Within PBEsol, ZrSi$_{3}$O$_{8}$ (P-4m2) (+3% biaxial strain in the (001) plane, other dimensions held) is found to have a nearest-neighbor distance averaged over all atoms of 1.676 Å, a smallest first-neighbour distance of oxygen of 1.640 Å and a largest O–ligand distance in the first coordination shell of 1.665 Å.
palmierite-type Ba3Nb2O8 (R-3m) (+1.8% shear strain between [0001] and [1-100]) was studied in PBEsol, where its nearest-neighbor distance averaged over all atoms equals 2.025 Å, its smallest first-neighbour distance of oxygen equals 1.835 Å and its largest O–ligand distance in the first coordination shell equals 1.851 Å.
Within PBE+D3(BJ), Sn4S7Se (Pm) (+3% uniaxial strain along [100], other dimensions held) is found to have a nearest-neighbor distance averaged over all atoms of 2.600 Å, a smallest first-neighbour distance of tin of 2.589 Å and a largest Sn–ligand distance in the first coordination shell of 2.730 Å.
Within rVV10, WSe2 (P63/mmc) (on the lattice of HfSe2) is found to have a nearest-neighbor distance averaged over all atoms of 2.670 Å and an average nearest-neighbor distance at the 6-coordinate W site of 2.670 Å.